Simulation summary

AuRhS₂ (R-3m)
functional: PBEsol
mean electron mass: 0.33 m_e

HfPd₂O₆ (P-31m)
functional: vdW-DF-cx
mean electron mass: 0.51 m_e

LiHTe (Ama2)
functional: HSE06
remark: doubtful
mean electron mass: 0.58 m_e

TiAs₂O₆F₂ (P-3m1)
functional: PBEsol
remark: doubtful
mean electron mass: 0.92 m_e